Calculations on RhCu5Zn6 (space group Cmmm) with DFT (r2SCAN) yield a shear modulus of 44.7 GPa, a Young's modulus of 121 GPa, a Poisson ratio of 0.36, a density of 8.90 g/cm³, a hydrostatic bulk modulus of 142 GPa and a universal anisotropy index of 4.3. Calculations on HfNiRuAl (space group #216) with DFT (r2SCAN) yield a states at the Fermi level per eV per atom of its element (Hf 5d) of 0.44, a states at the Fermi level per eV per atom of its element (Ni 3d) of 0.82, a states at the Fermi level per eV per atom of its element (Ru 4d) of 0.54 and a states at the Fermi level per eV per atom of its element (Al 3p) of 0.29. With hybrid DFT (HSE06), we obtain for Tb2ZrSe5 (space group Pnma) (remark: 4f levels left out) a calculated least direct gap of 1.54 eV. Calculations on La2FeRhSi2 (space group P-4m2) with DFT (r2SCAN) yield a largest spin moment within a sphere of 2.30 μB.